rev-vdW-DF2 predicts that Rh(acac)3* on Rh(211) with 5.6 Al* per nm² (1.78 nm² cell, acac: acetylacetonate) (remark: this method missed its lab check on clean surfaces) has an energy of adsorption (negative = exothermic) of -2.95 eV and a change in E_ads with respect to the pristine surface (positive = less strongly bound) of -0.13 eV.
RPBE-D3//r²SCAN+rVV10 gives ZrCp(NMe2)3 adsorbed on hydroxylated wurtzite ZnO(0001), with 5.6 bridging OH per nm² (not dissociated, surface concentration 0.92E14 cm-2) (remark: not checked against measurements; partly dissociated, with a bond stretched by over 18%; the slab has an unscreened polarization field; a bond of the surface opens) an adsorption energy, defined as E(adsorbate/surface) − E(surface) − E(free adsorbate) of -2.34 eV.
RPBE//rev-vdW-DF2 predicts that Ru(chd)(CO)3 adsorbed on Ru(10-15) precovered with 5.9 O per nm² (1.69 nm² cell, chd: 1,3-cyclohexadiene) (remark: the same calculation in rev-vdW-DF2 missed its lab check on clean surfaces; a ligand is bound by another atom than usual; the layer rearranges into a higher form than its reference, and a lower one may exist; an adsorbed state may be short-lived; the search may have missed a lower arrangement of the layer) has an energy of adsorption (negative = exothermic) of 0.22 eV.
rev-vdW-DF2//r²SCAN+rVV10 gives acetylacetone (enol) adsorbed on AlN(10-10), with one OH on each top Al and one H on each top N (not dissociated, surface concentration 1.08E14 cm-2) (remark: not checked against measurements; the surface is metastable, as it has a lower form) an adsorption energy, defined as E(adsorbate/surface) − E(surface) − E(free adsorbate) of -0.56 eV.
rev-vdW-DF2 predicts that Al(CH3CH(CH2)CH3)2(acac) adsorbed on Al/Cu-terminated η2-CuAl(001) (axes b < c < a) (acac: acetylacetonate) (remark: this method missed its lab check) has an energy of adsorption (negative = exothermic) of -2.44 eV and a formation energy taking Al(s), CH4(g), H2O(g) and H2(g) as the reference states of 6.10 eV.
r²SCAN+rVV10//rev-vdW-DF2 gives chd adsorbed on Mo(110) precovered with 2.3 acac per nm² (1.75 nm² cell, acac: acetylacetonate, chd: 1,3-cyclohexadiene) (remark: the same calculation in rev-vdW-DF2 missed its lab check on clean surfaces; the layer has a lower arrangement that the search missed) an energy of adsorption (negative = exothermic) of -1.95 eV.
optB88-vdW//rev-vdW-DF2 gives AlH(CH3)2 adsorbed on Al-terminated Al3Ta(110) precovered with 5.7 I per nm² (slab cell with a surface area of 1.4 nm²) (remark: the same calculation in rev-vdW-DF2 missed its lab check on clean surfaces; an adsorbed state may be short-lived) an energy of adsorption (negative = exothermic) of -1.55 eV.
rev-vdW-DF2 gives Al(C2H5)3 adsorbed on (110)-oriented, Al/Co-terminated CoAl after prior adsorption of 2.2 PF3 per nm² (slab cell with a surface area of 0.91 nm²) (remark: this method missed its lab check on clean surfaces; an adsorbed state may be short-lived; it may split as it lands) an energy of adsorption (negative = exothermic) of -1.26 eV and a change in E_ads with respect to the pristine surface (positive = less strongly bound) of 0.44 eV.